Calculated properties

a-Si₂N₂O with NH₂, OH and NH surface densities of 1.7, 3.4 and 3.4 nm⁻², reaction O-H* + SiCl4 → O-SiCl3* + HCl, surface cell area 1.18 nm², p = 10 Pa by transition-state theory on rev-vdW-DF2//r²SCAN+rVV10 (remark: this method missed its lab check on sticking probabilities; its edge-sharing tetrahedra may be unusually reactive; one patch of a glass that a learned potential made; the slab has a lower form; with estimated vibrations) → Arrhenius activation energy referenced to the adsorbed state at 250 °C 0.48 eV, lg(k/s⁻¹) for the reaction starting from the adsorbed state, 250 °C 6.5, log10 of the rate constant of the reverse reaction in s⁻¹ at 250 °C 6.5, log10 of the probability of reaction per gas-surface collision at 250 °C -6.5
bare molybdenum(110), reaction [C4H10O3P]* + Mo(CO)6 → [C4H10O3P]Mo(CO)5* + CO at a full inhibitor layer of butylphosphonic acid (bound by BuPO3H2 → PC4H10O3* + ½ H2; 5.9 per nm²), less one molecule per cell,, surface cell area 1.54 nm², p = 10 Pa by transition-state theory on rev-vdW-DF2//r²SCAN+rVV10 (remark: not checked against measurements; from a constrained structure, not a true saddle; the reference layer relaxed to a lower form; with estimated vibrations) → Arrhenius activation energy referenced to the adsorbed state at 250 °C 5.88 eV, lg(k/s⁻¹) for the reaction starting from the adsorbed state, 250 °C -47.7, log10 of the probability of reaction per gas-surface collision at 250 °C -61.9
amorphous SiO2 with 4.1 OH per nm², reaction C2H2N3* + H2 → triazole + H* at a full inhibitor layer of 1,2,4-triazole (bound by triazole + OH* → C2H2N3* + H2O; 3.4 per nm²), 1.45 nm² cell, gas at 10 Pa by transition-state theory on ωB97M-V//r²SCAN+rVV10 (remark: r2SCAN+rVV10 missed its lab check on layers' densities and losses; one patch of a glass that a learned potential made; the slab has a lower form) → Arrhenius activation energy referenced to the adsorbed state at 250 °C 1.55 eV, lg(k/s⁻¹) for the reaction starting from the adsorbed state, 250 °C -4.4, log10 of the rate constant of the reverse reaction in s⁻¹ at 250 °C -1.2, Arrhenius activation energy of the gaseous product's desorption step, 250 °C 0.65 eV, common logarithm of k_des in s⁻¹ for the volatile product at 250 °C 10.0, log10 of the probability of reaction per gas-surface collision at 250 °C -17.6
bare platinum(111), reaction MoCl5 → MoCl4* + Cl* at a full inhibitor layer of (dimethylamino)trimethylsilane (bound by SiMe3(NMe2) → SiC5H14N* + ½ H2; 1.8 per nm²), less one molecule per cell,, surface cell area 1.67 nm², p = 10 Pa by transition-state theory on optB88-vdW//r²SCAN+rVV10 (remark: not checked against measurements; an unconfirmed saddle; its electronic state is in doubt; with estimated vibrations) → Arrhenius activation energy referenced to the adsorbed state at 400 °C 0.17 eV, lg(k/s⁻¹) for the reaction starting from the adsorbed state, 400 °C 11.9, lg(r_f / s⁻¹) per site, reverse reaction excluded, T = 400 °C 4.1
bare ruthenium(0001), reaction Ru(EtCp)2 → C14H17Ru* + H* (by C-H scission; Ru(EtCp)2 = bis(ethylcyclopentadienyl)ruthenium) at a full inhibitor layer of butylamine (bound by BuNH2 → C4H10N* + ½ H2; 2.5 per nm²), less one molecule per cell,, surface cell area 1.57 nm², p = 10 Pa by transition-state theory on r²SCAN+rVV10 (remark: not checked against measurements; a higher saddle may lie on the way; an unconfirmed saddle; the inhibitors move aside, over an unknown barrier; with estimated vibrations) → Arrhenius activation energy referenced to the adsorbed state at 250 °C 0.23 eV, log10 of the pre-exponential factor for the reaction from the adsorbed state in s⁻¹ at 250 °C 13.1, lg(k/s⁻¹) for the reaction starting from the adsorbed state, 250 °C 10.9, log10 of the rate constant of the reverse reaction in s⁻¹ at 250 °C -0.8, log10 of the probability of reaction per gas-surface collision at 250 °C 0.0
amorphous Al2O3 with 7.2 OH per nm², reaction O-H* + MoOCl4 → O-MoOCl3* + HCl, 1.11 nm² cell, gas at 10 Pa by transition-state theory on optB88-vdW//r²SCAN+rVV10 (remark: r2SCAN+rVV10 missed its lab check on sticking probabilities; includes a surface proton's move; one patch of a glass that a learned potential made; other bonds change too; the slab has a lower form) → Arrhenius activation energy referenced to the adsorbed state at 250 °C 0.22 eV, lg(k/s⁻¹) for the reaction starting from the adsorbed state, 250 °C 11.1
bare copper(111), reaction Hf(NMe2)4 → C8H23HfN4* + H* (by C-H scission; Hf(NMe2)4 = tetrakis(dimethylamido)hafnium) at a full inhibitor layer of diethyl sulfide (bound by Et2S → C4H9S* + ½ H2; 2.7 per nm²), surface cell area 1.48 nm², p = 10 Pa by transition-state theory on optB88-vdW//r²SCAN+rVV10 (remark: not checked against measurements; the inhibitors move aside, over an unknown barrier; with estimated vibrations) → Arrhenius activation energy referenced to the adsorbed state at 250 °C 1.74 eV, lg(k/s⁻¹) for the reaction starting from the adsorbed state, 250 °C -6.8, log10 of the probability of reaction per gas-surface collision at 250 °C -18.0
hydroxylated monoclinic ZrO2(-111), with 4.5 bridging OH per nm², reaction O-H* + HfCl4 → O-HfCl3* + HCl at a full inhibitor layer of butanal (bound by butanal + H* → C4H9O*; 3.0 per nm²), less one molecule per cell,, 1.33 nm² cell, gas at 10 Pa by transition-state theory on optB88-vdW//r²SCAN+rVV10 (remark: not checked against measurements; from a constrained structure, not a true saddle; the true top may be higher; with estimated vibrations) → Arrhenius activation energy referenced to the adsorbed state at 250 °C 0.50 eV, lg(k/s⁻¹) for the reaction starting from the adsorbed state, 250 °C 8.3, log10 of the probability of reaction per gas-surface collision at 250 °C 0.0